calcium indium bromide CaInBr3 [R3m] by TASK -> CBM effective mass 0.84 m_e
In4NP2As [Pm], -3% biaxial strain in the (100) plane by GFN1-xTB (tight binding) -> strain energy 16.11 meV per atom, average of the two in-plane principal stresses (tension taken as positive) -3.563 GPa